Computed values

r2SCAN gives one S atom replacing C in the vicinity of the SiO2/4H-SiC(11-20) interface (2.2 Å into the 4H-SiC from interface 1) (remark: one site in one model; shallow levels aren't counted) an equilibrium charge state for E_F = E_VBM of 4H-SiC of 1 e and a lowest-formation-energy charge state at the 4H-SiC conduction band minimum of 0.00 e.